DFT results

## Ca4Cu3AuGa2 (Cm)
DFT (r2SCAN) results
density of states within about 0.4 eV of the Fermi level: 0.466 states/eV per atom
highest zone-centre vibration of the computed cell: 211.5 cm⁻¹
energy of mixing from Ca2Cu2Ga and Ca2Au2Ga in the Immm structure: -8.794 meV/atom